We ran HSE12s on Sc3Rh3Fe2CoCd3 [Imm2] (remark: doubtful: it relaxed to a cell whose proportions differ from the given one's by over 8%) and found that its volume per atom is 17.0 Å³/atom.

When PdSnSe3 [C2/m] is calculated with DFT-LDA (remark: doubtful: it includes the strain energy of another functional's geometry), the formation energy per atom is -0.26 eV per atom.

When TaNbCrRu [P4mm] is calculated with r2SCAN meta-GGA (remark: without LO-TO splitting), the highest-frequency Γ mode without LO–TO splitting is 296 cm^-1.

We ran DD-r2SCANH on YSeCl [F-43m] and found that its calculated lowest direct band-gap energy E_dir is 3.877 eV and its median energy of optical transitions is 7.108 eV.

We ran PET-OMat-S (machine-learned potential) on Co2NiGe2 [R3m] and found that its Hill-averaged shear modulus GH is 48.63 GPa, its modulus of elasticity (Hill average) is 132.5 GPa, its elastic modulus C11 is 297.2 GPa, its elastic modulus C12 is 148.4 GPa, its elastic modulus C13 is 100.0 GPa and its elastic modulus C33 is 199.2 GPa.

When 3C-silicon carbide [F-43m] ([110], [001] shear strain component = +0.75%) is calculated with DFT-LDA, the energy difference ΔE with respect to the unstrained lattice is 0.455 meV/atom and the shear stress is 1.883 GPa.

We ran r2SCAN meta-GGA on RbScSbH [P3m1] and found that its volumetric mass density is 3.350 g/cm^3, its mean nearest-neighbour (NN) spacing is 2.390 Å, its unit-cell parameter a is 4.762 Å, its cell length c is 6.389 Å and its Sc-site bond distance averaged over the first neighbor shell is 1.897 Å.

We ran r2SCAN meta-GGA on Al2Te3 (aluminium telluride) [Cc] (remark: without LO-TO splitting) and found that its highest-frequency Γ mode without LO–TO splitting is 358 cm^-1.

We ran GGA-PBEsol on PbFCl-type zirconium oxysulfide and found that its calculated E_gap is 0.59 eV.

When YbHgSn [P63mc] (ε_biax = -1% in the (0001) plane) is calculated with r2SCAN meta-GGA, the min. optical phonon freq. at Γ (imag. as negative) is 54.57 cm^-1.

When In3Ga2AlN6 [P3m1] is calculated with GGA-PBEsol, the Hill-averaged shear modulus GH is 70.42 GPa, the modulus of elasticity (Hill average) is 183.8 GPa, the elastic modulus C11 is 253.5 GPa, the elastic modulus C12 is 107.5 GPa and the elastic modulus C13 is 97.42 GPa.

When Al5Bi2AsSe3 [Pmm2] is calculated with HSE12s+SOC, the conduction-band effective mass is 0.17 m0.

When Na3H2F [Immm] is calculated with PBE0-1/3+SOC, the min. optical phonon freq. at Γ (imag. as negative) is 148.5 cm^-1.

When ZrSc2Fe3Pt6 [C2/m] is calculated with HSE06 hybrid DFT, the DOS within ~0.4 eV of EF is 0.265 states/eV per atom, the near-EF spin polarization is -35.19 %, the highest spin moment of any atom is 3.281 μ_B and the mixing enthalpy with respect to P4/mmm ScFePt2 and P4/mmm ZrFePt2 is -9.454 meV/atom.

We ran DFT-LDA on Bi2Se2IBr [Pm] (uniaxially strained by +2.4% along [001]) and found that its min. optical phonon freq. at Γ (imag. as negative) is 39.87 cm^-1.

When TaVPd2 [P4mm] is calculated with r2SCAN meta-GGA, the DOS within ~0.2 eV of EF is 0.831 states/eV per atom and the ⟨vF⟩ is 3.006 10⁵ m/s.

We ran DD-RSH-CAM on Be3Zn3TeSe5 [Cm] and found that its calculated E_gap is 3.30 eV.

We ran PET-OMAD-S (machine-learned potential) on VAsP [C2/m] and found that its bulk modulus B0 is 139 GPa.

We ran PET-OMAD-S (machine-learned potential) on MgZnSi [F-43m] and found that its min. optical phonon freq. at Γ (imag. as negative) is 245.4 cm^-1.

We ran r2SCAN meta-GGA on cubic perovskite caesium calcium bromide (uniaxially strained by +1% along [001]) and found that its volume per atom is 37.5 Å³/atom.

We ran GGA-PBEsol on RbNaMgCl4 [I4mm] and found that its harmonic average of the effective mass of holes over crystal directions is 2.127 m0.

We ran GGA-PBEsol on Co2Ni [P-3m1] and found that its magnetization M is 1.29 Bohr magnetons per atom.

When Ti2PdAl3 [R-3m] (in the unit cell of Zr2PdAl3) is calculated with HSE06 hybrid DFT (remark: without LO-TO splitting), the highest-frequency Γ mode without LO–TO splitting is 448 cm^-1.

When In4SnO8 [C2/m] is calculated with MACE-MPA-0 (machine-learned potential), the Hill-averaged shear modulus GH is 42.20 GPa, the modulus of elasticity (Hill average) is 110.7 GPa, the Poisson's ratio (Voigt–Reuss–Hill average) is 0.312, the polycrystalline P-wave velocity is 5.070 km/s, the aggregate shear-wave velocity VS is 2.652 km/s and the Debye temperature from elastic constants is 357.9 K.

We ran BEEF-vdW on Si4C3Ge [I-42m] and found that its volume per atom is 12.7 Å³/atom.

We ran mBEEF on CaRh3Ga2 [P6/mmm] (in the unit cell of LaRh3Ga2) (remark: doubtful) and found that its DOS within ~0.2 eV of EF is 0.505 states/eV per atom.

We ran r2SCAN+D3(BJ) on AgHS [Aem2] (+1.5% biaxial strain in the (100) plane, other dimensions held) (remark: doubtful: it relaxed to a cell whose proportions differ from the given one's by over 8%; without LO-TO splitting) and found that its highest-frequency Γ mode without LO–TO splitting is 2465 cm^-1.

We ran DFT-LDA on GaPOS3 [P1] (uniaxially strained by -1.2% along [001]) and found that its calculated E_gap is 2.81 eV.

When Li (lithium metal) [Im-3m] (uniaxially strained by -1.2% along [001]) is calculated with OFR2, the basal-plane resistivity scaling figure of merit (ρ0λ) is 9.222 10⁻¹⁶ Ω m², the ρλ product along [001] is 9.241 10⁻¹⁶ Ω m², the energy difference ΔE with respect to the unstrained lattice is 0.010 meV/atom and the uniaxial stress (+ tensile, − compressive) is -1.104 GPa.

When HfZrO4 [Pmmn] is calculated with HSE06 hybrid DFT, the calculated E_gap is 5.90 eV.

When AlB2-type MgB2 [P6/mmm] is calculated with PET-OMat-S (machine-learned potential), the formation energy per atom is -0.12 eV per atom. In experiments on it, the formation enthalpy is -13.3 kcal/mol (298 K).

When MgCd2O3 [P-3m1] (ε_biax = +1.5% in the (0001) plane) is calculated with r2SCAN meta-GGA, the min. optical phonon freq. at Γ (imag. as negative) is 97.21 cm^-1, the average lattice thermal conductivity at 300 K is 5.331 W m-1 K-1, the lattice thermal conductivity perpendicular to the c axis at 300 K is 5.293 W m-1 K-1, the lattice thermal conductivity parallel to c (300 K) is 5.405 W m-1 K-1 and the lattice thermal conductivity (κxx + κyy + κzz)/3 at 300 K with one isotope per element is 5.404 W m-1 K-1.